Ba3Pd2Sn4 (C2/m)
functional: r²SCAN
bulk modulus K: 42 GPa

Cu(C4H4N2)(SCN) (P21)
functional: r2SCAN+rVV10
in-plane conduction-band effective mass: 9.3 m₀
density of states effective mass for electrons: 12 m₀
N_c at 300 K: 1e+21 per cm³
energy separation to the next conduction band: 0.00 eV
hole effective mass: 2.1 m₀
intralayer hole effective mass: 1.4 m₀

SnIrRuMn (F-43m)
functional: r²SCAN
imaginary part of the dielectric constant due to interband transitions at 3 eV: 18
imaginary part of the dielectric constant due to interband transitions at 5 eV: 8.2

ZnRu4Zr3 (R-3m)
functional: r²SCAN
shortest Zr–Ru bond length: 2.65 angstrom
shortest Ru–Zn bond length: 2.73 angstrom

Fr2TlBiCl6 (P21/c)
functional: r2SCAN+rVV10
⟨V_Bader⟩(Fr): 45.6 Å^3
⟨V_Bader⟩(Tl): 29.9 Å^3
⟨V_Bader⟩(Bi): 20.0 Å^3
⟨V_Bader⟩(Cl): 35.9 Å^3

Bi6MgO16S2 (C2)
functional: r²SCAN
bulk modulus K: 49 GPa

C6H18AsCl2NSi2 (P-1)
functional: r2SCAN+rVV10
effective mass of electrons in the [110] direction: 1.3 m₀

Sr2CuO2(CO3) (I-42m)
functional: r²SCAN
density of states effective mass for electrons: 1.5 m₀
N_c at 300 K: 4.5e+19 per cm³
energy distance to the next-lowest conduction band with the same spin orientation: 3.72 eV
energy offset to the CBM of the other spin channel: 0.12 eV
hole effective mass: 0.54 m₀
valence-band density-of-states effective mass: 1.7 m₀